Computed values

rhombohedral La5YGe4 (R3)
functional: r²SCAN
ΔHf: -0.89 eV per atom

cubic HfMn7Co16Si8 (Fm-3m)
functional: r²SCAN
ΔHf: -0.49 eV per atom